Calculated properties

Within r2SCAN+rVV10, TaNiTe<sub>2</sub> (tantalum nickel telluride) (Pmna) is found to have a volume per atom of 23 Å³ per atom.